{"compound": "Sn2TiO4", "space_group": "P4_2/mbc", "system": "Mg_Sn, 1 of 8 replaced", "method": "HSE06", "lattice parameter a [angstrom]": 8.474, "c [angstrom]": 5.948, "avg. dopant–NN distance (3 neighbors) [angstrom]": 1.906, "relative change in volume per atom [%]": -0.944}
{"compound": "TiMnPtAl", "space_group": "F-43m", "system": "Co substituting for Pt, 1 in 8", "method": "LDA", "remark": "doubtful: the moment doesn't fit the electron count, so bands are partly filled on this k-mesh", "computed energy separation between the highest filled and lowest empty states [eV]": 0.000}
{"compound": "HgMgTe2", "space_group": "R3m", "system": "neutral Hg_Te (next to 1 Hg and 3 Mg), 28-atom supercell, referenced to the pure elements", "method": "r2SCAN", "formation energy [eV]": 2.30}
{"compound": "Ti2PtAl3", "space_group": "Cmmm", "method": "PBEsol", "mean atomic volume [Å³/atom]": 15.2}